Computed values

Calculations on C on Si's site next to a vacancy of Si in 4H-SiC (P63mc) (4H polytype, charge -2, spin 1, on the hexagonal site of Si and the quasi-cubic site of Si, about C1 symmetry, nucleus: C with 4 Si at 1.87 to 1.90 Å, 2.92 Å from the atom with the most spin, mean of 2 alike) with DFT-HSE06 yield an isotropic HFCC for ¹³C of 10.5 MHz, a b(¹³C) (where A∥ = a + 2b) of 1.73 MHz, a net spin within the atom's Voronoi cell of 0.032 electrons, a s-projected spin magnetization within the atom's PAW sphere of 0.003 electrons and a Np↑ − Np↓ in the atom's PAW sphere of 0.017 electrons.